Q: What does r2SCAN+rVV10 give for GaTaO3 in R-3?
A: The exfoliation energy per unit area without the van der Waals term is 4.1 meV/Å^2.

Q: What does r2SCAN+rVV10 give for 2Ha-TaSe2?
A: The exfoliation energy per unit area without the van der Waals term is 4.62 meV/Å^2.

Task: estimate the r2SCAN+rVV10 result for Ta7S12 in P-31m.
Answer: exfoliation energy per unit area without the van der Waals term 5.9 meV/Å^2

Task: estimate the r2SCAN+rVV10 result for MnGe2Te4 in R-3m.
Answer: exfoliation energy per unit area without the van der Waals term 5.16 meV/Å^2

Task: estimate the r2SCAN+U+rVV10 result for TiGeO3 in R-3.
Answer: exfoliation energy per unit area without the van der Waals term 2.9 meV/Å^2